GeSbI2 [P-3m1] by r²SCAN+rVV10 => density 5.25 g/cm3, formation energy with respect to competing phases 37 meV per atom, energy of cohesion 2.65 eV atom⁻¹